With DFT (r2SCAN), we obtain for one impact of a neutral 25 eV Ar atom on α-cristobalite SiO2(101) with 2.4 OSiMe3 and 2.4 OH per nm² (incident along the normal, on a line that passes 1.79 Å from H 0.4 Å above the top and 1.19 Å from H 0.1 Å below the top, slab at 0 K, at the moment of the greatest force on the projectile) (remark: not checked against measurements; one trajectory, not a mean) a system potential energy measured from that of the unperturbed target and the free projectile of 13.89 eV. Calculations on one impact of a neutral 15 eV Ar atom on rearranged form of bare β-Si3N4(0001) (incident along the normal, aimed at a point 0.1 Å from the middle of the widest gap between the top atoms, on a line that passes 0.24 Å from N 1.7 Å below the top and 1.54 Å from Si 1.9 Å below the top, slab at 0 K, at the moment of the greatest force on the projectile) with RPBE on r2SCAN geometries (remark: not checked against measurements; one trajectory, not a mean) yield a system potential energy measured from that of the unperturbed target and the free projectile of 6.70 eV.